Task: estimate the DFT-r2SCAN result for orthorhombic ScSbTe in Pnma, orthorhombic.
Answer: r2SCAN electron-phonon coupling constant λ at a doping of 0.1 electrons per atom 0.66, logarithmic average phonon frequency ω_log at a doping of 0.1 electrons per atom in r2SCAN 11.7 meV, r2SCAN-based critical temperature for superconductivity in anisotropic theory under n-type doping of 0.1 electrons per atom 3.9 K and r2SCAN superconducting transition temperature at a doping of 0.1 electrons per atom 3.8 K